Computed values

1. surface-hydroxylated m-HfO2(-111) (2.3 OH_t and 2.3 OH_br per nm²), surface Hf atom (bonded to 6 O, and to F of the adsorbate; 1.8 Å below the adsorbate-free surface's top heavy atom; one of 2 alike) beside intact adsorbed TiF4, adsorbed at a surface density of 0.76 × 10¹⁴ per cm²: r2SCAN ΔSCF on r2SCAN+rVV10 geometries (remark: its lab check passed, but had no case like this; less sure for a transition metal in a compound) binding energy offset of the hafnium 4f7/2 photoemission peak from the substrate's own peak 0.20 eV, Hf 4f7/2 initial-state shift vs. the substrate line 0.08 eV, final-state (screening) contribution to the Hf 4f7/2 binding energy shift from the substrate line 0.12 eV